Simulation summary

At the transition-state theory on HSE06-D3(BJ)//r2SCAN+rVV10 with a CCSD(T) cluster correction level, the etch step (*O)3SiF + HCl(g) → (*O)2SiClF + *OH (HCl breaking the Si-O back bond) on α-cristobalite SiO2 (101) slab, NH2 coverage 4.9 nm⁻² (1.63 nm² cell) (remark: r2SCAN+rVV10 missed its lab check on barriers; the surface is metastable, as it has a lower form) shows a log₁₀ of the barrier-crossing rate (s⁻¹ per free site) from the gas phase at 25 °C and 1 Torr of -21.1, a log₁₀ of the barrier-crossing rate (s⁻¹ per free site) from the gas phase at 250 °C and 1 Torr of -11.1 and a log₁₀ of the barrier-crossing rate (s⁻¹ per free site) from the gas phase at 600 °C and 1 Torr of -5.7.